- Sr2ZnN2 (space group I4/mmm), +0.75% biaxial strain in the (001) plane: PET-MAD-S 1.6 (machine-learned potential) direction-averaged lattice contribution to the thermal conductivity at 300 K 5.000 W/(m K), κ_L (⊥ c, 300 K) 4.728 W/(m K), c-axis component of the lattice thermal conductivity tensor at 300 K 5.543 W/(m K), κ_l,avg (300 K, no isotope scattering) 5.102 W/(m K)
- Li8Se3S (space group Pm-3m, No. 221): GGA-PBEsol mean clamped-ion dielectric constant 4.317, direction-averaged lattice contribution to the thermal conductivity at 300 K 7.088 W/(m K), κ_l,avg (300 K, no isotope scattering) 7.463 W/(m K), long-wavelength index of refraction (isotropic average) 2.078, birefringence (n_e − n_o) 0.000
- HfMoTi2N4 (space group P4mm, No. 99): r²SCAN crystal density 8.637 g cm⁻³, mean nearest-neighbor separation 2.105 angstrom, lattice parameter along the a axis 3.074 angstrom, unit cell dimension c 8.672 angstrom, average distance from the Mo site to its 6 nearest neighbors 2.190 angstrom
- LiBO2 (space group I-42d), +1.5% biaxial strain in the (001) plane: PET-OMAD-S (machine-learned potential) strain energy per atom 2.331 meV/atom, average in-plane stress (σ_xx + σ_yy)/2 (tensile > 0) 3.420 GPa